{"formula": "Y2TiMoO8", "sg": "I-4, no. 82", "xc": "DFT (r2SCAN)", "theoretical min. direct gap [eV]": 2.83}
{"formula": "scandium vanadate", "sg": "P2/c, no. 13", "xc": "DFT (r2SCAN)", "electron Fröhlich parameter αe": 4.41, "polaron binding energy for electrons [meV]": 284, "polaron-renormalized electron effective mass [m_e]": 11, "αh": 3.14, "hole polaron binding energy [meV]": 200, "hole-polaron mass m_pol [m_e]": 4.1}
{"formula": "CdZn4Te5", "sg": "P3m1, no. 156", "xc": "r2SCAN and r2SCAN+rVV10", "remark": "signs depend on the cell's orientation", "electronic term of the EO tensor element r33 [pm/V]": -4.41, "electronic term of the EO tensor element r13 [pm/V]": 1.55, "electronic term of the EO tensor element r51 [pm/V]": 1.50, "electronic term of the EO tensor element r22 [pm/V]": 0.09}
{"formula": "AgZn2GaSe4", "sg": "I-42m, no. 121", "case": "mobile holes (h⁺)", "xc": "HSE06+SOC", "Seebeck coefficient S at T = 900 K and doping concentration 1e+18 cm⁻³ [μV K⁻¹]": 695, "Seebeck coefficient S at T = 900 K and doping concentration 1e+19 cm⁻³ [μV K⁻¹]": 497, "Seebeck coefficient S at T = 900 K and doping concentration 1e+20 cm⁻³ [μV K⁻¹]": 305, "Seebeck coefficient S at T = 900 K and doping concentration 1e+21 cm⁻³ [μV K⁻¹]": 143}